First-principles data

amorphous Si3N4 with 4.3 NH2 and 4.3 NH per nm², reaction N-H* + RuO4 → N-RuO3(OH)*, 1.16 nm² cell | optB88-vdW//r2SCAN+rVV10 (remark: not checked against measurements; its edge-sharing tetrahedra may be unusually reactive; its electronic state is in doubt; one patch of a glass that a learned potential made; the slab has a lower form) | reaction energy to the adsorbed products, relative to the separated reactants -0.24 eV
reaction chd* → cyclo[CH2CHCHCHCHCH]* + H* on Si-terminated tetragonal MoSi2(112), chd: 1,3-cyclohexadiene | optB88-vdW//rev-vdW-DF2 (remark: not checked against measurements) | reaction energy for separately adsorbed reactants and products 0.08 eV
breakdown of C2H5 already adsorbed on molybdenum (110) into CH3* and CH2* | RPBE//rev-vdW-DF2 (remark: not checked against measurements) | reaction energy for separately adsorbed reactants and products -0.28 eV
otherwise clean In0.25Ga0.75N(10-10), reaction Mg(C5H5)2(g) + NH2* → NH(MgC5H5)* + C5H6(g) (exchange with a surface group; the two bonds swap partners) at a surface Ga atom, a neighbouring N bears H, 1.39 nm² cell | RPBE//r2SCAN+rVV10 (remark: not checked against measurements; one random arrangement of the alloy) | E(separated products) − E(separated reactants) 0.12 eV | reaction energy from separated reactants to adsorbed products, before desorption 0.30 eV | E_des (product) -0.17 eV
the reaction RuCl4* + Zn* → RuCl3* + ZnCl* on Ru(0001) | r2SCAN+rVV10//rev-vdW-DF2 (remark: this method puts whole depositions too far uphill) | reaction energy for separately adsorbed reactants and products 0.64 eV
otherwise clean GaAs(111)A-2×2, reaction CH3* + H* → CH4(g) (recombinative desorption) at two bonded surface atoms (Ga-CH3 and As-H), 1.66 nm² cell | rev-vdW-DF2//r2SCAN+rVV10 (remark: not checked against measurements) | reaction energy to the separated products -0.63 eV | reaction energy ΔE before by-product desorption, products adsorbed -0.74 eV | E_des (product) 0.11 eV
slab of Ge(110) whose top-layer atoms are each capped with one H, etch step (*Ge)(*GeH)GeF2 + F2(g) → (*Ge)GeF3 + *GeHF (F2 breaking the Ge-Ge chain bond; once the site has reacted with 1 HF), 1.36 nm² supercell | RPBE//r2SCAN+rVV10 (remark: not checked against measurements) | E(product) − E(separated reactants) -4.83 eV | product energy relative to the separated reactants at the best site found -5.06 eV
reaction AlH3(N(CH3)3)* → AlH3* + N(CH3)3* on Al-terminated γ-TiAl(110) | optB88-vdW//rev-vdW-DF2 (remark: this method puts whole depositions too far uphill) | reaction energy for separately adsorbed reactants and products 0.22 eV
reaction IrO(EtCp)* → IrO* + (EtCp)* on Ir(111) | r2SCAN+rVV10//rev-vdW-DF2 (remark: this method puts whole depositions too far uphill) | reaction energy for separately adsorbed reactants and products -0.67 eV
Si(001)-(2×1) with H on the surrounding sites and one subsurface Ge atom right under the reaction site, reaction Cl* + H* → HCl(g) (recombinative desorption) at the two atoms of one dimer (Si-Cl and Si-H), surface cell area 2.36 nm² | ωB97M-V//r2SCAN+rVV10 (remark: not checked against measurements) | reaction energy to the separated products 3.17 eV
a-GeO2, reaction Ge-O + H2O → Ge-OH + H-O of one molecule with one Ge-O bond, attack on the Ge of an GeO4 unit at one 1.75 Å bond chosen for a low saddle point, leaving O shared by 2 Ge with a bridging angle of 126° | r2SCAN+rVV10 (remark: this method missed its lab check on reaction energies; a learned potential made the glass) | energy of the product minus that of the free molecule plus the empty glass -0.78 eV
the reaction CH3NC(CH3)NCH2* → CH2NC(CH3)NCH2* + H* on Ni-terminated δ-Ni2Si(100) (axes b < a < c) | RPBE//rev-vdW-DF2 (remark: not checked against measurements) | reaction energy for separately adsorbed reactants and products 0.89 eV
hydroxylated anatase TiO2(001), with 4.7 terminal OH per nm², reaction O-H* + Ti(NMe2)4 → O-Ti(NMe2)3* + HNMe2 (first ligand exchange), 1.28 nm² cell | rev-vdW-DF2//r2SCAN+rVV10 (remark: not checked against measurements) | E(separated products) − E(separated reactants) -1.20 eV | best-site reaction energy including product desorption, from separated reactants to separated products (best of the sites found) -1.48 eV | reaction energy from separated reactants to adsorbed products, before desorption -1.78 eV | E_des (product) 0.57 eV
dissociation of adsorbed SiI2OH into SiIOH* and I* on Si-terminated t-WSi2(112) (tetragonal) | r2SCAN+rVV10//rev-vdW-DF2 (remark: not checked against measurements) | reaction energy for separately adsorbed reactants and products -0.39 eV
the reaction Ru(CH3C(O)CC(CH3)O)(acac)* → Ru(acac)* + CH3C(O)CC(CH3)O* on Al-terminated RuAl(100), acac: acetylacetonate | optB88-vdW//rev-vdW-DF2 (remark: this method puts whole depositions too far uphill) | reaction energy for separately adsorbed reactants and products 0.43 eV
SiH2Cl(ads) → SiH2(ads) + Cl(ads) on the Cu(111) surface | RPBE//rev-vdW-DF2 (remark: not checked against measurements) | reaction energy for separately adsorbed reactants and products 0.24 eV
the reaction CH3CH2CH2CH* → CH3CH2CH2C* + H* on Ru/Si-terminated CsCl-type RuSi(110) | RPBE//rev-vdW-DF2 (remark: not checked against measurements) | reaction energy for separately adsorbed reactants and products -0.13 eV
pristine (100) surface of TiN, reaction RuO4 → RuO2* + O* + O* (in which further bonds part too), 1.16 nm² surface unit cell | optB88-vdW//r2SCAN+rVV10 (remark: not checked against measurements; a structure isn't fully relaxed; other bonds change too) | reaction energy to the adsorbed products, relative to the separated reactants -6.95 eV
dissociation of adsorbed COOH into CO2* and H* on Si-terminated NbSi2(10-12) | RPBE//rev-vdW-DF2 (remark: not checked against measurements; the surface itself rearranges) | reaction energy for separately adsorbed reactants and products -0.16 eV
OSG network (SiCOH) of composition Si30C10O55H30 with a third as many CH3 groups as silicon atoms, reaction Si-CH3 + H2 → Si-H + CH4 of one molecule with one Si-CH3 bond, attack at the Si of one SiO3C1 unit, 1.83 Å bond taken as typical, leaving C attached to 3 H and 1 Si at 110°, 111° and 112° to this bond | r2SCAN on r2SCAN+rVV10 geometries (remark: the same calculation in r2SCAN+rVV10 missed its lab check on reaction energies; the glass is a bond-switching model) | reaction energy E_rxn (w.r.t. the isolated molecule and bare glass, by-product outgassed, negative if downhill) -0.15 eV
reaction chain-C6* → CCCC* + C2* on Si-terminated PtSi(011) (axes b < a < c), chain-C6: a chain of bare carbon atoms | optB88-vdW//rev-vdW-DF2 (remark: not checked against measurements) | reaction energy for separately adsorbed reactants and products 0.94 eV
methylated a-SiO2 slab modeling SiOCH, bearing 2.8 Si-CH3 groups and 1.4 OH groups per nm², reaction O-H* + HfCp2Cl2 → O-Hf(C5H5)Cl2* + CpH (HfCp2Cl2 = dichlorobis(cyclopentadienyl)hafnium), 1.45 nm² surface unit cell | ωB97M-V//r2SCAN+rVV10 (remark: not checked against measurements; one patch of a glass that a learned potential made; the slab may have a lower form) | reaction energy to the adsorbed products, relative to the separated reactants -0.85 eV | E(separated products) − E(separated reactants) -0.44 eV | reaction energy from the separated reactants to the separated products, with the surface annealed -0.56 eV | byproduct desorption energy, E_des 0.42 eV
bare amorphous HfO2 surface, reaction [C2H6N]* + HfCl4 → Cl* + [C2H6N]HfCl3* at a full inhibitor layer of (dimethylamino)trimethylsilane (bound by SiMe3(NMe2) → SiC3H9* + C2H6N*; 0.8 per nm²), 1.19 nm² surface unit cell | HSE06-D3(BJ)//r2SCAN+rVV10 (remark: not checked against measurements; in the adsorbed product the ligand only bridges to the surface; one patch of a glass that a learned potential made; other bonds change too) | reaction energy to the adsorbed products, relative to the separated reactants -3.95 eV
dissociation of adsorbed CH3N(C)CH2CH2N(CH2)CH3 into adsorbed CH3N(C)CH2CH2N(CH)CH3 and H on the Al/Ni-terminated NiAl(110) surface | rev-vdW-DF2 (remark: not checked against measurements) | reaction energy for separately adsorbed reactants and products 0.16 eV